Q: What does all-electron r²SCAN ΔSCF on r²SCAN+rVV10 geometries give for a Cl atom (bonded to Al) of gaseous aluminium monochloride (AlCl) (isolated molecule) (remark: its lab check passed, but lacked some of these elements)?
A: The Cl 2p3/2 core-level shift (CLS) from the line of Cl bound to H in gas-phase HCl is -1.91 eV.